Simulation summary

At the PBEsol level, Sr2PtCoSi2 (P-4m2) (+0.8% biaxial strain in the (001) plane) shows an average DOS within approximately ±0.2 eV of the Fermi level of 0.570 states/eV per atom, a strain energy per atom of 1.242 meV/atom and a ⟨σ_∥⟩ (tension positive) of 0.724 GPa.
According to r2SCAN, Cs2LaRuO6 (Fm-3m) has a ρ of 6.135 g/cm³, a ⟨d_NN⟩ of 2.187 Å, a length of lattice vector a of 8.669 Å and an average nearest-neighbor distance at the 12-coordinate Cs site of 3.077 Å.